With r2SCAN+rVV10, we obtain for TiF4 on an a-HfO2 surface with an OH density of 6.7 nm⁻² (non-dissociative adsorption, θ = 0.84 nm⁻²) (remark: partly dissociated, with a bond stretched by over 18%; one small patch, and a learned potential made the glass; a bond of the surface opens) a shortest bond from adsorbate F to surface Hf of 2.08 Å, a shortest bond from adsorbate Ti to surface O of 1.98 Å, a shortest hydrogen bond (O-H···F, from the surface's H to the acceptor) of 1.69 Å and a largest change in Ti-F bond length on adsorption of 0.327 Å.